Simulation summary

We ran PBEsol ΔSCF on r2SCAN+rVV10 geometries on an N atom (in C8H20N2Si; bonded to H, C and Si) of reacted SiH2(NHtBu)2 (split into C8H20N2Si (on O and Ru) and 2 × H (on Ru)) on O(2×2)/Ru(0001) surface with hcp-site O at 1/4 ML coverage (adsorbate coverage of 0.57 per nm²) (remark: not checked against measurements; other products may be lower) and found that its core-level N 1s binding-energy shift (relative to N bonded to H, C and Si in gaseous SiH2(NHtBu)2, after adding the adsorbate-free surface's work function) is -0.63 eV.
We ran r2SCAN ΔSCF on r2SCAN+rVV10 geometries on an N atom (bonded to 2 C and W) of intact adsorbed W(NtBu)2(NMe2)2 on bare Mo(110) (coverage 0.65 per nm²) (remark: not checked against measurements; partly dissociated, with a bond stretched by over 18%; at best metastable, as a reacted form is lower) and found that its core-level N 1s binding-energy shift (relative to N bonded to 2 C and W in gaseous W(NtBu)2(NMe2)2, after adding the adsorbate-free surface's work function) is -0.60 eV, its initial-state part of the N 1s shift (relative to N bonded to 2 C and W in gaseous W(NtBu)2(NMe2)2, after adding the adsorbate-free surface's work function) is 1.32 eV and its final-state (screening) part of the N 1s shift (relative to N bonded to 2 C and W in gaseous W(NtBu)2(NMe2)2, after adding the adsorbate-free surface's work function) is -1.92 eV.
When an N atom (in C9H24HfN3; bonded to 2 C and Hf) of the adsorbed product of the step O-H* + Hf(NEtMe)4 → O-Hf(NEtMe)3* + HNEtMe on chlorinated α-Al2O3(0001) surface holding 5.1 bridging OH and 5.1 terminal Cl per nm² (adsorbate coverage of 0.73 per nm²) is calculated with HSE06 ΔSCF on r2SCAN+rVV10 geometries (remark: not checked against measurements; the product may have lower forms), the nitrogen 1s core-level shift (CLS) from the N site with 2 C and one Hf as nearest neighbours in an isolated Hf(NEtMe)4 molecule is 2.06 eV.
We ran r2SCAN ΔSCF on r2SCAN+rVV10 geometries on an N atom (in C9H16HfN2; bonded to 2 C and Hf, and to Hf of the surface; N-C 1.48 Å, N-Hf 2.23 Å, N-surface Hf 2.44 Å) of the adsorbed product of the step O-Hf(C5H5)(NMe2)2* + O → O-Hf(C5H5)(NMe2)(NMeCH2)* + OH (earlier: HfCp(NMe2)3 binds at O-H and loses NMe2 as HNMe2) on hydroxylated (-111) surface of monoclinic HfO2 with 2.3 terminal and 2.3 bridging OH groups per nm² (adsorbate coverage of 0.76 per nm²) (remark: not checked against measurements; the product may have lower forms) and found that its core-level N 1s binding-energy shift relative to N bonded to 2 C and Hf in gaseous HfCp(NMe2)3, a mean over 3 such atoms is 0.25 eV, its initial-state contribution to the N 1s core-level binding-energy shift relative to N bonded to 2 C and Hf in gaseous HfCp(NMe2)3, averaged over 3 such atoms is 1.33 eV and its relaxation contribution to the N 1s BE shift relative to N bonded to 2 C and Hf in the free HfCp(NMe2)3 molecule, a mean over 3 such atoms is -1.08 eV.
When an N atom (bonded to 3 Si at 1.64 to 1.70 Å; 4.6 Å from the defect's centre; 3.7 Å into the amorphous Si3N4 from the interface at the N face (000-1) of Al0.25Ga0.75N) at an N vacancy (charge +1; 0.8 Å into the Al0.25Ga0.75N from the interface at the N face (000-1) of Al0.25Ga0.75N) in a stack of polar-oriented Al0.25Ga0.75N with Si3N4 overlayers is calculated with HSE06 ΔSCF (remark: atoms' shifts narrowly missed their lab check; one small model of the interface), the N 1s core-level shift relative to the same atom in the defect-free structure is 0.20 eV.
When an N atom (bonded to 2 H and C, and to Ti of the surface) of intact adsorbed aniline on hydroxyl-covered anatase TiO2(001) with a terminal OH density of 4.7 × 10¹⁴ cm⁻² (adsorbate coverage of 0.78 per nm²) is calculated with HSE06 ΔSCF on r2SCAN+rVV10 geometries (remark: not checked against measurements; the real surface's full reconstruction is left out), the N 1s core-level shift with respect to N bound to 2 H and C in gaseous aniline is 0.48 eV.
We ran PBEsol ΔSCF on r2SCAN+rVV10 geometries on an N atom (in C6H18N3Sn; bonded to 2 C and Sn, and to In of the surface; one of 2 alike) of the adsorbed product of the step O-H* + Sn(NMe2)4 → O-Sn(NMe2)3* + HNMe2 on hydroxylated (111)-oriented slab of bixbyite In2O3 with 3.4 bridged OH groups per nm² (adsorbate coverage of 0.56 per nm²) (remark: not checked against measurements; the product may have lower forms) and found that its ΔBE(N 1s) relative to N bound to 2 C and Sn in TDMASn vapor is -0.26 eV.
When an N atom (bonded to 3 Si, and to Ge of the surface) of intact adsorbed trisilylamine on Ge(100)-p(2×2) (clean, buckled dimers) (adsorbate coverage of 0.78 per nm²) is calculated with PBEsol ΔSCF on r2SCAN+rVV10 geometries (remark: not checked against measurements; at best metastable, as a reacted form is lower), the XPS chemical shift of N 1s vs. N bonded to 3 Si in SiH3(NSi2H6)(g) is -0.44 eV.
When an N atom (bonded to H and 2 C, and to Zn of the surface; donating an H bond to O) of intact adsorbed HNMe2 on hydroxylated w-ZnO(0001) with a bridging OH coverage of 5.6 nm⁻² (adsorbate coverage of 0.92 per nm²) is calculated with PBEsol ΔSCF on r2SCAN+rVV10 geometries (remark: not checked against measurements; the slab has an unscreened polarization field; a bond of the surface opens), the N 1s XPS binding-energy shift relative to N bonded to H and 2 C in HNMe2 vapour is -1.59 eV.
We ran HSE06 ΔSCF on r2SCAN geometries on the F-In pair (FN–InGa) in alpha-GaN (charge +2, atom: N with 3 Ga at 1.92 to 1.96 Å and 1 In at 2.07 Å, 2.1 Å from the defect) (remark: such values missed their lab check) and found that its N 1s core-level shift (CLS) referenced to the ideal bulk crystal is 0.77 eV.
When an N atom (bonded to 1 Al at 1.89 Å and 3 Ga at 1.95 to 1.96 Å; 3.2 Å from the defect's centre; 1.0 Å into the Al0.25Ga0.75N from the interface at the Ga face (0001) of GaN) at an N vacancy (charge 0; spin moment 1 μB; 1.6 Å into the GaN from the interface at the Ga face (0001) of GaN) in a stack of pseudomorphic Al0.25Ga0.75N layer on a GaN(0001) substrate is calculated with r2SCAN ΔSCF on HSE06 geometries (remark: atoms' shifts narrowly missed their lab check; one small model of the interface; the alloy is an ordered stand-in; the mean of any spin-split line; includes this model's interface dipole), the N 1s binding energy shift referenced to the average in the interior of defect-free GaN is -0.19 eV.
We ran PBEsol ΔSCF on r2SCAN+rVV10 geometries on an N atom (in C7H11HfN; bonded to 2 C and Hf; accepting an H bond from O) of the adsorbed product of the step O-Hf(C5H5)(NMe2)2* + H → O-Hf(C5H5)(NMe2)* + HNMe2 (earlier: HfCp(NMe2)3 binds at O-H and loses NMe2 as HNMe2) on α-cristobalite SiO2(101) with 4.9 single silanols per nm² (coverage 0.61 per nm²) (remark: not checked against measurements; the product may have lower forms) and found that its core-level N 1s binding-energy shift relative to N bonded to 2 C and Hf in gaseous HfCp(NMe2)3, a mean over 3 such atoms is 0.10 eV.
We ran RPBE ΔSCF on r2SCAN+rVV10 geometries on an N atom (bonded to 2 C and Ta; one of 3 alike) of intact adsorbed Ta(NMe2)5 on bare RuAl (110) substrate (adsorbate coverage of 1.00 per nm²) (remark: not checked against measurements; at best metastable, as a reacted form is lower) and found that its core-level N 1s binding-energy shift (relative to N bonded to 2 C and Ta in gaseous Ta(NMe2)5, a mean over 5 such atoms, after adding the adsorbate-free surface's work function) is -0.36 eV.
We ran r2SCAN ΔSCF on the Y-N pair (Y_Al–N_i) in w-AlN (charge -3, atom: N with 5 Al at 2.00 to 2.02 Å, 1 Y at 2.13 Å and 3 N at 2.28 to 2.39 Å, part of the defect) (remark: such values missed their lab check) and found that its N 1s core-level shift (CLS) referenced to the ideal bulk crystal is -3.52 eV, its initial-state N 1s binding-energy shift with respect to the pristine crystal is -3.17 eV and its final-state term of the N 1s CLS (referenced to the defect-free bulk) is -0.35 eV.
We ran HSE06 ΔSCF on r2SCAN+rVV10 geometries on an N atom (in a molecule with no bond to the surface; bonded to H, N and C) of intact adsorbed benzotriazole on Si(100)-(2×1):H,OH with one of each on every dimer and all OH along the same edge of the row (adsorbate coverage of 0.85 per nm²) (remark: not checked against measurements; the surface is metastable, as it has a lower form; less sure, as electrons probably drifted into a level that the hole pulls down) and found that its core-level N 1s binding-energy shift (relative to N bonded to H, C and N in gaseous benzotriazole) is -0.48 eV.
We ran PBEsol ΔSCF on r2SCAN+rVV10 geometries on an N atom (bonded to 2 C and Si) of intact adsorbed SiMe2(NMe2)2 on bare Cu2O(111) (coverage 0.81 per nm²) (remark: not checked against measurements; another termination may be more stable; the surface is metastable, as it has a lower form) and found that its N 1s binding energy shift relative to N bonded to 2 C and one Si in gas-phase SiMe2(NMe2)2 is 0.28 eV.
We ran PBEsol ΔSCF on HSE06 geometries on an N atom (bonded to 3 Si at 1.72 to 1.77 Å; 3.3 Å from the defect's centre; 4.0 Å into the amorphous Si4O5N2 from the interface) at an N dangling bond (backed by two Si) with S in place of the N (charge 0; 4.0 Å into the amorphous Si4O5N2 from the interface) in a stack of Si(001)–Si4O5N2 interface (remark: atoms' shifts narrowly missed their lab check; one small model of the interface) and found that its N 1s core-level shift relative to the same atom in the defect-free structure is 0.12 eV, its N 1s ΔBE, initial-state part (with defect minus without, same atom) is 0.18 eV and its final-state contribution to the N 1s core-level shift relative to the same atom without the defect is -0.06 eV.
When an N atom (bonded to 2 C and Ta; N-C 1.45 to 1.46 Å, N-Ta 2.05 Å) of intact adsorbed Ta(NMe2)5 on pristine NiSi(010) in the Pnma setting with b as the smallest lattice parameter (adsorbate coverage of 0.44 per nm²) is calculated with r2SCAN ΔSCF on r2SCAN+rVV10 geometries (remark: not checked against measurements; the thin slab distorts; the surface is metastable, as it has a lower form; at best metastable, as a reacted form is lower; a charge-transfer final state, so the main line may lie higher), the core-level N 1s binding-energy shift (relative to N bonded to 2 C and Ta in gaseous Ta(NMe2)5, a mean over 5 such atoms, after adding the adsorbate-free surface's work function) is 0.66 eV and the final-state (screening) part of the N 1s shift (relative to N bonded to 2 C and Ta in gaseous Ta(NMe2)5, a mean over 5 such atoms, after adding the adsorbate-free surface's work function) is -1.72 eV.
When an N atom (bonded to 2 C and Si, and to Al of the surface) of intact adsorbed SiMe2(NMe2)2 on uncovered (111) face of aluminum (adsorbate coverage of 0.91 per nm²) is calculated with r2SCAN ΔSCF on r2SCAN+rVV10 geometries (remark: not checked against measurements; the hole is probably overscreened in this small cell), the vacuum-referenced N 1s binding-energy shift (work function of the adsorbate-free surface added) vs. gas-phase SiMe2(NMe2)2 (N bonded to 2 C and Si) is 0.49 eV and the final-state (screening) part of the N 1s shift (relative to N bonded to 2 C and Si in gaseous SiMe2(NMe2)2, after adding the adsorbate-free surface's work function) is -2.28 eV.
We ran PBEsol ΔSCF on r2SCAN+rVV10 geometries on an N atom (bonded to N and 3 Ti of the surface) of adsorbed atomic N on TiN(111) with NH adsorbed at 100% of the lattice positions that the next N atoms would occupy (adsorbate coverage of 1.08 per nm²) (remark: not checked against measurements; an idealized termination; a bond of the surface opens) and found that its XPS chemical shift of N 1s vs. N bonded to 3 H in NH3(g) (adsorbate-free surface work function added) is -5.32 eV.
We ran r2SCAN ΔSCF on HSE06 geometries on an N atom (bonded to 1 Ge at 1.78 Å and 3 Ga at 2.04 to 2.06 Å; bonded to the added Ge; 1.3 Å into the GaN from the interface at the Ga face (0001) of GaN) at a Ga dangling bond (backed by three N) with Ge in place of the Ga (charge +2; 1.2 Å into the GaN from the interface at the Ga face (0001) of GaN) in a stack of SiO2 on the polar faces of GaN (remark: atoms' shifts narrowly missed their lab check; one small model of the interface) and found that its N 1s binding energy shift referenced to the average in the interior of defect-free GaN is 1.59 eV.
We ran r2SCAN ΔSCF on HSE06 geometries on an N atom (bonded to 2 Si at 1.69 to 1.75 Å and 1 Al at 1.76 Å; bonded to the added Al; 3.0 Å into the amorphous Si3N4 from the interface) at a Si dangling bond (backed by three N) with Al in place of the Si (charge 0; 1.8 Å into the amorphous Si3N4 from the interface) in a stack of SiO2/Si3N4 interface (remark: atoms' shifts narrowly missed their lab check; one small model of the interface) and found that its N 1s chemical shift from the average binding energy in the bulk-like region of the amorphous Si3N4 in the absence of the defect is -0.45 eV.
We ran HSE06 ΔSCF on r2SCAN+rVV10 geometries on an N atom (in Cl3H5HfN3Ti; bonded to 2 H, Ti and Hf) of the adsorbed product of the step Hf-N-H* + TiCl4 → Hf-N-TiCl3* + HCl (earlier: HfCl4 binds at N-H and loses Cl as HCl, then NH3 replaces the grafted group's Cl with NH2, releasing HCl (three times)) on β-Si3N4(0001) (6.0 NH2/nm², 6.0 NH/nm²) (adsorbate coverage of 0.67 per nm²) (remark: not checked against measurements; the product may have lower forms) and found that its XPS chemical shift of N 1s vs. N bonded to 3 H in NH3(g) is -3.92 eV.
When an N atom (in C12H30N4W; bonded to 2 C and W) of reacted W(NtBu)2(NMe2)2 (split into C10H24N3W (on N and Ta) and C2H6N (on Ta)) on clean, distorted cubic TaN(100) surface (adsorbate coverage of 0.65 per nm²) is calculated with RPBE ΔSCF on r2SCAN+rVV10 geometries (remark: not checked against measurements; the thin slab distorts; the surface is metastable, as it has a lower form; the slab is probably too thin, so it may be 0.4 eV off; other products may be lower; the hole is probably overscreened in this small cell), the core-level N 1s binding-energy shift (relative to N bonded to 2 C and W in gaseous W(NtBu)2(NMe2)2, after adding the adsorbate-free surface's work function) is -1.26 eV.